Calculations on Ba2SbTaO6 (Fm-3m) with TPSS yield a volume of 16 Å³/atom.

Calculations on Cd4BeZnSe2Te4 (P3m1) with PET-OMAD-S (machine-learned potential) yield a volume of 29 Å³/atom.